Crystal	Space group	Method	Result
Al3 Cu1 Nb2	R-3m, #166	r2SCAN meta-GGA	crystallographic density D<sub>x</sub> 6.06 g/cm3; energy relative to competing phases -77 meV atom⁻¹; cohesive energy of the solid 5.08 eV per atom; density of states at the Fermi energy 0.10 per eV per atom
I1 Mg2 Sb3	C2/c, #15	r2SCAN+rVV10	ΔH<sub>f</sub> -0.5 eV per atom
Ac2 Mg1 O4	I4/mmm, #139	HSE06 hybrid DFT	magnetic moment 0.0 μB/atom
MgSi30As34	C2/m	r2SCAN+rVV10	ΔH<sub>f</sub> -0.1 eV per atom